Calculations on trigonal Ge5As2Te8 (P-3m1) with r2SCAN+rVV10 yield a Ge 4s partial density of states at the Fermi level per eV per Ge atom of 0.00, a Ge 4p partial density of states at the Fermi level per eV per Ge atom of 0.003, an As 4s partial density of states at the Fermi level per eV per As atom of 0.00, an As 4p partial density of states at the Fermi level per eV per As atom of 0.010, a Te 5s partial density of states at the Fermi level per eV per Te atom of 0.00 and a Te 5p partial density of states at the Fermi level per eV per Te atom of 0.002.
With DFT (r2SCAN), we obtain for tetragonal Fe-Rh-Zn compound Fe2Rh3Zn (P4/mmm) a Fe 3d partial density of states at the Fermi level per eV per Fe atom of 0.29, a Rh 4d partial density of states at the Fermi level per eV per Rh atom of 0.13 and a Zn 3d partial density of states at the Fermi level per eV per Zn atom of 0.006.
Calculations on orthorhombic V3CSb (Cmcm) with DFT (r2SCAN) yield a V 3d partial density of states at the Fermi level per eV per V atom of 0.92, a C 2p partial density of states at the Fermi level per eV per C atom of 0.045, a Sb 5s partial density of states at the Fermi level per eV per Sb atom of 0.016 and a Sb 5p partial density of states at the Fermi level per eV per Sb atom of 0.12.
Calculations on orthorhombic Sc-Zr-Ti compound ScZr14Ti (Amm2) with DFT (r2SCAN) yield a Sc 3d partial density of states at the Fermi level per eV per Sc atom of 0.75, a Zr 4d partial density of states at the Fermi level per eV per Zr atom of 1.06 and a Ti 3d partial density of states at the Fermi level per eV per Ti atom of 1.06.
Calculations on orthorhombic Hf-Cu-Ga compound HfCu2Ga3 (Cmmm) with DFT (r2SCAN) yield a Hf 5d partial density of states at the Fermi level per eV per Hf atom of 0.66, a Cu 3d partial density of states at the Fermi level per eV per Cu atom of 0.12, a Ga 4s partial density of states at the Fermi level per eV per Ga atom of 0.038 and a Ga 4p partial density of states at the Fermi level per eV per Ga atom of 0.23.
With DFT (r2SCAN), we obtain for Sc3CoNi8 (R3m) a Sc 3d partial density of states at the Fermi level per eV per Sc atom of 0.41, a Co 3d partial density of states at the Fermi level per eV per Co atom of 0.57 and a Ni 3d partial density of states at the Fermi level per eV per Ni atom of 0.68.
With DFT (r2SCAN), we obtain for monoclinic Y-Ni-Pd compound Y4NiPd (C2/c) an Y 4d partial density of states at the Fermi level per eV per Y atom of 1.18, a Ni 3d partial density of states at the Fermi level per eV per Ni atom of 0.29 and a Pd 4d partial density of states at the Fermi level per eV per Pd atom of 0.18.
Calculations on YNiRh2Si2 (Imma) with DFT (r2SCAN) yield an Y 4d partial density of states at the Fermi level per eV per Y atom of 0.32, a Ni 3d partial density of states at the Fermi level per eV per Ni atom of 0.44, a Rh 4d partial density of states at the Fermi level per eV per Rh atom of 0.27 and a Si 3p partial density of states at the Fermi level per eV per Si atom of 0.17.
With r2SCAN+rVV10, we obtain for tetragonal yttrium magnesium antimonide YMgSb (I4/mmm) an Y 4d partial density of states at the Fermi level per eV per Y atom of 0.73, a Sb 5s partial density of states at the Fermi level per eV per Sb atom of 0.010 and a Sb 5p partial density of states at the Fermi level per eV per Sb atom of 0.088.
Calculations on Ba2Rh3PdSb4 (P-4m2) with DFT (r2SCAN) yield a Ba 5d partial density of states at the Fermi level per eV per Ba atom of 0.45, a Rh 4d partial density of states at the Fermi level per eV per Rh atom of 0.67, a Pd 4d partial density of states at the Fermi level per eV per Pd atom of 0.35, a Sb 5s partial density of states at the Fermi level per eV per Sb atom of 0.041 and a Sb 5p partial density of states at the Fermi level per eV per Sb atom of 0.46.
Calculations on monoclinic magnesium titanium selenide MgTi4Se8 (C2/m) with DFT (r2SCAN) yield a Ti 3d partial density of states at the Fermi level per eV per Ti atom of 1.39 and a Se 4p partial density of states at the Fermi level per eV per Se atom of 0.093.
With DFT (r2SCAN), we obtain for tetragonal yttrium vanadium iridium silicide Y2VIr4Si3 (P-4m2) an Y 4d partial density of states at the Fermi level per eV per Y atom of 0.67, a V 3d partial density of states at the Fermi level per eV per V atom of 1.18, an Ir 5d partial density of states at the Fermi level per eV per Ir atom of 0.30 and a Si 3p partial density of states at the Fermi level per eV per Si atom of 0.30.
With DFT (r2SCAN), we obtain for orthorhombic scandium hafnium palladium silicide ScHf2Pd4Si4 (Immm) a Sc 3d partial density of states at the Fermi level per eV per Sc atom of 1.11, a Hf 5d partial density of states at the Fermi level per eV per Hf atom of 0.56, a Pd 4d partial density of states at the Fermi level per eV per Pd atom of 0.33 and a Si 3p partial density of states at the Fermi level per eV per Si atom of 0.32.
Calculations on Ag2ZnGa2 (Cmc21) with DFT (r2SCAN) yield an Ag 4d partial density of states at the Fermi level per eV per Ag atom of 0.048, a Zn 3d partial density of states at the Fermi level per eV per Zn atom of 0.007, a Ga 4s partial density of states at the Fermi level per eV per Ga atom of 0.074 and a Ga 4p partial density of states at the Fermi level per eV per Ga atom of 0.30.
With DFT (r2SCAN), we obtain for monoclinic Sr-Cu-Zn compound Sr4Cu2Zn3 (C2/m) a Sr 4d partial density of states at the Fermi level per eV per Sr atom of 0.74, a Cu 3d partial density of states at the Fermi level per eV per Cu atom of 0.068 and a Zn 3d partial density of states at the Fermi level per eV per Zn atom of 0.006.
Calculations on monoclinic Sr-Au-In compound Sr3AuIn3 (C2/m) with DFT (r2SCAN) yield a Sr 4d partial density of states at the Fermi level per eV per Sr atom of 0.49, an Au 5d partial density of states at the Fermi level per eV per Au atom of 0.10, an In 5s partial density of states at the Fermi level per eV per In atom of 0.039 and an In 5p partial density of states at the Fermi level per eV per In atom of 0.79.